Calculated properties

Within MS0, cesium magnesium indium arsenide (CsMgInAs₂) (space group C2/m) is found to have a directionally averaged hole effective mass (harmonic mean) of 0.820 mₑ. An iron-for-bismuth substitution (Fe_Bi) in strontium bismuth oxide (Sr₃BiO₆) (space group R3̄) (1/4 substitution) was studied in TASK, where its average DOS within approximately ±0.4 eV of the Fermi level equals 0.602 states/eV per atom, its spin polarisation near the Fermi level equals 12.69 %, its cell spin magnetic moment equals 3.31 Bohr magnetons and its maximum local spin moment equals 2.583 Bohr magnetons.